Simulation summary

r²SCAN gives NbMoC in Fdd2 a formation energy of -0.37 eV/atom.